- Sr$_{3}$V$_{0.5}$Ru$_{1.5}$O$_{7}$ in I4/mmm, #139, random mixed crystal: r²SCAN+U formation energy from the elements -2.48 eV per atom
- hexagonal cadmium(II) selenide, Se monovacancy (V$_\text{Se}$): DD-RSH-CAM (remark: further charges may be stable) (0/2+) thermodynamic transition level above the valence band edge 1.40 eV, (0/2+) thermodynamic transition level below the conduction band edge 0.70 eV
- ruthenium oxide in P4$_{2}$/mnm, #136, In at infinite dilution: DFT (r2SCAN) (remark: it replaces Ru) solution energy at the solubility limit 1.01 eV, volume change of the host lattice 7.2 Å³ per solute atom
- wurtzite AlN in P63mc, C on N's site next to Zn on Al's site: PBE0 acceptor ionization energy (-/0) 1.83 eV, (2-/-) thermodynamic transition level above the valence band edge 3.32 eV
- tetragonal zircon bismuth orthovanadate, interstitial H atom (H$_\text{i}$): r²SCAN with HSE06 band edges (remark: further charges may be stable) ZPL (h⁺ capture at q = 0) 2.76 eV, relaxation energy for hole capture in charge state 0 0.99 eV, mean energy of the phonons coupled to hole capture by a centre of charge 0 82 meV, lower bound to the Huang-Rhys S factor for hole capture at a centre in charge state 0 12.2, classical hole capture barrier (q = 0) 0.79 eV, free-to-bound emission peak (radiative hole capture, initial q = 0) 1.77 eV
- Ga$_{4}$AsP$_{3}$ in P$\bar{4}$3m, #215, P self-interstitial (P$_\text{i}$), under the most favorable growth conditions for the defect: r²SCAN with HSE06 band edges E$_{form}$ at the VBM (q = +3) 3.61 eV, E$_{form}$ at the VBM (q = +2) 3.33 eV, E$_{form}$ at the VBM (q = +1) 2.96 eV, E$_{form}$ at the VBM (q = 0) 3.59 eV, E$_{form}$ at the VBM (q = -1) 4.61 eV
- LaScC in Pmmn, (012) surface, ending in LaSc over C: r²SCAN+rVV10 half the trace of the surface stress tensor (tensile positive) 0.6 N/m
- Al$_{4}$Rh$_{5}$Mn in P4/mmm, #123, (110) surface plane, top layer Al4Rh5Mn, then Al4Rh5Mn: DFT (r2SCAN) vertical relaxation of surface rhodium (negative towards the centre of the slab) -0.09 Å, vertical relaxation of surface manganese (negative towards the centre of the slab) 0.10 Å, vertical relaxation of surface aluminum (negative towards the centre of the slab) 0.02 Å
- IrEuSi$_{3}$ in I4mm, #107, (100) surface plane, top layer IrEuSi3, then IrEuSi3: DFT (r2SCAN) half the trace of the surface stress tensor (tensile positive) 1.8 N/m
- Ga$_{2}$InN$_{3}$ in Cmc2$_{1}$, #36, N antisite on the In site (N$_\text{In}$), equilibrated with the crystal's decomposition phases: r²SCAN with HSE06 band edges E$_{form}$ at the VBM (q = +1) 6.16 eV, E$_{form}$ at the VBM (q = 0) 6.46 eV, E$_{form}$ at the VBM (q = -1) 9.03 eV
- Ti$_{4}$N$_{3}$ in Cmmm, #65, (110) surface plane, top layer 2 Ti, then 2 N: DFT (r2SCAN) work function φ 4.82 eV
- Ba2NiRhSi2 in P-4m2: r²SCAN+rVV10 average volume per atom 26.9 Å³ per atom
- CrSi in P213, neutral Si vacancy, Si-rich: DFT (r2SCAN) unrelaxed formation energy E$_{f}$ 2.54 eV, net magnetic moment change Δμ 1.7 μ_B
- InY$_{3}$O$_{6}$ in R$\bar{3}$, #148, (10$\bar{1}$1) surface plane, top layer half a layer of In, then YO: DFT (r2SCAN) surface formation energy 2.05 J m⁻²
- NaPrTiO4 in P4/nmm, (101) surface, ending in O over Pr: DFT (r2SCAN) (remark: 4f levels left out) half the trace of the surface stress tensor (tensile positive) 1.3 N/m
- SnBaS$_{2}$ in P2$_{1}$/c, #14, neutral Ba monovacancy (V$_\text{Ba}$), under barium-rich conditions: r²SCAN+rVV10 E$_{form}$ 6.32 eV
- Ir$_{2}$Co$_{13}$ in P$\bar{1}$, #2, (212) surface plane, top layer Ir2Co13, then Ir2Co13: DFT (r2SCAN) half the trace of the surface stress tensor (tensile positive) 3.2 N/m
- m-hafnium dioxide, Mg–Cu complex (Mg$_\text{Hf}$–Cu$_\text{i}$): hybrid DFT (HSE06) (remark: the host may rearrange around Mg_Hf(+2)) binding energy E$_{b}$ (Fermi level at the host's own trapped hole's level, isolated defects minus complex) -0.35 eV
- ScSbSe$_{3}$ in R3m, #160, Mg dopant on a Sc site (Mg$_\text{Sc}$), under the most favorable growth conditions for the defect: r²SCAN+rVV10 with HSE06 band edges defect formation energy E^f for a mid-gap Fermi level -0.20 eV
- cubic yttrium(III) oxide in Ia$\bar{3}$, #206, Ge–Ge complex (Ge$_\text{Y}$–Ge$_\text{Y}$): hybrid DFT (HSE06) (remark: some electrons of Ge_Y–Ge_Y(-4) may be the host's own; the host may rearrange around Ge_Y–Ge_Y(-4); shallow levels aren't counted) minimum stable charge -4 e
- Sr2ZrO4 in Pbam, (010) surface, ending in SrO over O, from the bulk band edges: DFT (r2SCAN) IP 4.42 eV
- Ba$_{2}$YRu$_{0.5}$Ir$_{0.5}$O$_{6}$ in Fm$\bar{3}$m, #225, random mixed crystal: hybrid DFT (HSE06) calculated bandgap 1.56 eV
- C14 Zn$_{2}$Mg, (10$\bar{1}$1) surface plane, top layer half a layer of Mg, then MgZn: DFT (r2SCAN) work function φ 4.02 eV
- AlCa$_{3}$P$_{3}$ in Pnma, #62, (100) surface plane, top layer P, then Ca, from the bulk band edges: hybrid DFT (HSE06) IP 3.78 eV